Computed values

AlH adsorbate on the Al/Ru-terminated RuAl(110) facet; r2SCAN+rVV10//rev-vdW-DF2 (remark: the same calculation in rev-vdW-DF2 missed its lab check; the slab's lower magnetic state isn't used); formation energy from bulk Al and gaseous H2: -1.39 eV